LDA gives Pd8Al in I4/mmm a DOS within ~0.4 eV of EF of 1.053 states/eV per atom.
PBEsol predicts that Mg_Au in Au3FrSe2 in P-3m1 (1 in 18) has a substitution energy E_sub of -0.18 eV.
HSE06 predicts that Sn_As (site 2 of 6) in GaIn6PAs6 in Cm (1 in 18) (remark: doubtful) has a total magnetization of the cell of 0.000 μB and a maximum spin magnetic moment on a single atom of 0.000 μB.
HSE06 gives Pt2IrRh in F222 a DOS within ~0.4 eV of EF of 0.921 states/eV per atom and an alloy formation enthalpy from the I4/mmm parent compounds RhPt3 and RhIr3 of 28.84 meV per atom.
r2SCAN gives the (1 1 0) PtRu surface in P4/nmm (7.6 Å film) an avg. NN distance rNN of 2.586 Å, a separation of the film's two opposite outermost atomic planes of 5.716 Å and a shortest interatomic distance of 2.498 Å.
HSE06 predicts that N_i^{0} in HfTi3CN3 in Pm-3m (32-atom cell) has a DOS within ~0.4 eV of EF of 0.282 states/eV per atom.
PBEsol gives a (10-10) slab of Sn2ZnHf6 (about 13 Å thick (on the ordered crystal's own axes)) a theoretical band gap of 0.00 eV.
r²SCAN+D3(BJ) gives N_O in GaLi3Cs2O4 in Ibam (1 in 16) a total magnetization of the cell of 1 μB and a maximum spin magnetic moment on a single atom of 0.668 μB.
PBEsol predicts that CrMoWC3 in P3m1 has a lowest zone-center optical phonon frequency (negative if imaginary) of 174.9 cm-1.
HLE17 gives Au_Nb^{0} in AlAuNb in P-6m2 (36-atom cell) a DOS within ~0.4 eV of EF of 0.670 states/eV per atom.
r²SCAN+rVV10 gives Au substituting for Pt (next to 8 Nb and 4 Pt) in Nb2Pt3 in C2/m (1 in 21) (remark: doubtful: it includes the strain energy of another functional's geometry) a substitution energy E_sub of 1.03 eV.
r²SCAN+SOC predicts that Al3Hf12Mg in P4/mmm has a DOS within ~0.4 eV of EF of 0.796 states/eV per atom.
HISS+SOC predicts that HfSeHBr in R3m has a conduction-band effective mass of 0.60 mₑ.
PBEsol gives GaAlSc8Y2N12 in Cm (remark: doubtful: it relaxed to a cell whose proportions differ from the given one's by over 8%) a Debye temperature ΘD from the average sound velocity of 770.7 K.
SOGGA11 predicts that CuAg3Co3 in R3m has a DOS within ~0.4 eV of EF of 0.832 states/eV per atom, a near-EF spin polarization of -59.74 % and a maximum spin magnetic moment on a single atom of 1.664 μB.
r2SCAN predicts that the (1 1 0) AlLa2Mg surface in Fm-3m (8.1 Å film) has an E_vac − EF of 3.31 eV.
PBEsol gives the (0001) surface of Ti4Al3 in P63/m (6.7 Å film) an E_vac − EF of 4.42 eV.
PBEsol gives Sn11Si in C2 a cell volume per atom of 28.3 Å³ per atom.
SevenNet-0 (machine-learned potential) predicts that Al4Ag5Ni3Ti4 in P-43m has a cell volume per atom of 15.4 Å³ per atom.
HSE06 predicts that v_Al^{0} in AlGaSc2N4 in I-4 (32-atom cell, from the pure elements) (remark: doubtful: it includes the strain energy of another functional's geometry) has a formation energy of 10.53 eV.
LDA predicts that Ba3MnSb2O6 in P-3m1 has a theoretical band gap of 0.00 eV.
r2SCAN gives a neutral Rb-on-K antisite in RbK2Bi in Fm-3m (relative to the pure elements, supercell of 32 atoms) a formation energy of 0.11 eV.
optB88-vdW predicts that the (0 1 0) AlGaNSb surface in Cc (11.2 Å film) has an electron affinity of 4.10 eV.
PBEsol predicts that Zr2CuSb3 in P-4m2 has a DOS within ~0.4 eV of EF of 0.563 states/eV per atom.
LDA gives SrH2F4 in Fddd (remark: doubtful: it includes the strain energy of another functional's geometry) a heat of formation of -2.88 eV per atom.
LDA predicts that SnCuNi2 in P4/mmm has a DOS within ~0.4 eV of EF of 0.514 states/eV per atom.
SG4 gives Ga_Pt (next to 8 Al, 1 Cu, 4 Ni and 1 Pt) in Al6CuNi3Pt2 in Cm (1 in 6) a DOS within ~0.4 eV of EF of 0.282 states/eV per atom.
r²SCAN+rVV10 predicts that Br substituting for S (site 2 of 4) in Y5S7 in C2/m (1 in 21) has a substitution energy E_sub of 1.07 eV.
r2SCAN gives the (1 1 0) Nb3ZrC2N2 surface in P4/mmm (11.1 Å film) a specific surface energy of 1.37 J/m2.
r2SCAN predicts that Cd4MgS2Te3 in R3m has a heat of formation of -0.73 eV per atom.
MS-PBEl gives B_N (next to 4 Hf, 1 Mo and 1 Ti) in MoTiHf2N2 in Amm2 (1 in 8) (remark: doubtful: it includes the strain energy of another functional's geometry) a substitution energy E_sub of 2.23 eV.
r2SCAN gives Lu2Te3 in Fddd a cell volume per atom of 33.3 Å³ per atom.